Simulation summary

r2SCAN+rVV10 predicts that BaFe2Cu4As2 (barium iron copper arsenide) in P4/mmm has a V/N of 16.6 Å3/atom.